Computed values

* YZr2Ag (space group P4mm): DFT (r2SCAN) J_s 0.077 T, spin polarisation at the Fermi level 15 %
* RhPd5Pt6 (space group Immm): DFT (r2SCAN) J_s 0.34 T, spin polarisation at the Fermi level -25 %
* Sr₂LaF₈ (space group Immm, No. 71): DFT (r2SCAN) J_s 0.076 T
* Cs₂CoI₅ (space group I4mm, No. 107): r2SCAN+U+rVV10 J_s 0.065 T